Simulation summary

At the DFT-LDA level, AlZnZr2 (Pmmm, #47) shows a calculated band gap of 0.00 eV.
At the HSE06 hybrid DFT level, Pd2TeSe6 (P-31m) shows a formation energy of -0.13 eV/atom.
At the PET-OMAD-S (machine-learned potential) level, ordered Ta2V3Ge0.5Si0.5 (P-3m1, #164) (remark: without LO-TO splitting) shows a highest zone-center phonon of 424 cm-1.
According to PET-MAD-S 1.6 (machine-learned potential), Zr3Ge4 (Cmcm, #63) (+2% biaxial strain in the (100) plane, other dimensions held) has an energy relative to the unstrained cell of 12.22 meV/atom and a mean in-plane stress, positive in tension of 4.948 GPa.
At the EAM (force field) level, W5AlTa4 (P4/mmm, #123) (-2.4% biaxial strain in the (100) plane) shows a volume of 16.5 Å³/atom.
According to HSE06 hybrid DFT, Li5NBr2 (Immm, #71) has a calculated smallest direct gap of 3.536 eV.
According to DFT-LDA, BiPbPO6 (P312, #149) has a calculated smallest direct gap of 0.885 eV.
At the sX-LDA level, Na2AgTl3S6 (C2/m) shows a calculated band gap of 0.87 eV.
At the r2SCAN meta-GGA level, Al4Cu2AgIr (P3m1, #156) (+1.6% uniaxial strain along [0001], other dimensions held) shows a calculated band gap of 0.00 eV.
According to Stillinger-Weber (force field), ordered Cd0.25Hg0.75S0.625Te0.375 (P3m1, #156) has a volume of 27.9 Å³/atom.
According to DD-r2SCANH, CH4N2Se (Pmc21) (at 2 GPa) has a calculated smallest direct gap of 5.078 eV.
According to r2SCAN meta-GGA, FeLiS2 (I-42d, #122) has an electron effective mass of 1.59 m_e.
At the rVV10 level, C7H5Br2NO2 (P-1, #2) (remark: doubtful) shows an electron effective mass of 5.50 m_e.
According to r2SCAN meta-GGA, Mg2CsI5 (C2, #5) has a volume of 45.8 Å³/atom.
According to PBEsol+SOC, IrKF6 (R-3m, #166) has a magnetic moment of 0.12 μB/atom.
At the MACE-MPA-0+D3(BJ) (machine-learned potential) level, AlSbSSe3 (P1) (remark: doubtful: it relaxed to a cell whose proportions differ from the given one's by over 8%) shows a lowest optical phonon at the zone centre (negative if imaginary) of 44.23 cm⁻¹.
At the r2SCAN meta-GGA level, La2SbSe (P4/mmm) shows a volume of 32.0 Å³/atom.
According to CHGNet 0.3.0 (machine-learned potential), MgFe2TaO6 (R3) (remark: not the ground state) has a lowest optical phonon at the zone centre (negative if imaginary) of 100.4 cm⁻¹.
At the rev-vdW-DF2 level, CuClI (P-1, #2) shows a volume of 25.7 Å³/atom.
At the HSE06 hybrid DFT level, Be2Cd3SSe4 (I-4m2) (+3% biaxial strain in the (001) plane) shows a calculated band gap of 2.08 eV.
At the DFT (PBEsol) level, W2Fe3Si (P63/mmc) (spins 120° order) shows a mean distance to the nearest neighbour of 2.442 Å.
At the PET-MAD-S 1.6 (machine-learned potential) level, V6AgAu (Pm-3) shows a formation energy of 0.12 eV/atom.
At the OFR2 level, W3GaC2 (P63/mmc) (at 12 GPa) shows a density of states within about 0.4 eV of the Fermi level of 0.594 states/eV per atom.
According to MACE-MPA-0 (machine-learned potential), SnHf2 (I4/mmm, #139) has an elastic constant C11 of 99.30 GPa, an elastic constant C12 of 127.2 GPa, an elastic constant C13 of 89.59 GPa, an elastic constant C33 of 195.2 GPa and an elastic constant C44 of 74.76 GPa.